{"formula": "Al1 O4 Ta1", "sg": "P2/c", "xc": "r2SCAN", "density [g/cm3]": 7.497, "average nearest-neighbour interatomic distance [Å]": 1.898, "lattice parameter along the a axis [Å]": 4.524, "b lattice parameter [Å]": 5.456, "unit-cell edge length c [Å]": 4.882, "interaxial angle β in the conventional cell [degrees]": 91.39, "experimental value": "Al1 O4 Ta1 (alumotantite, Pbcn): density = 7.47 g/cm³"}
{"formula": "Ge1 Na2 O6 Te1", "sg": "R3̄", "xc": "HSE06", "density [g/cm3]": 5.476, "average nearest-neighbour interatomic distance [Å]": 1.970, "lattice parameter along the a axis [Å]": 5.280, "unit-cell edge length c [Å]": 12.89, "average of the 6 shortest interatomic distances from the Ge site [Å]": 1.894}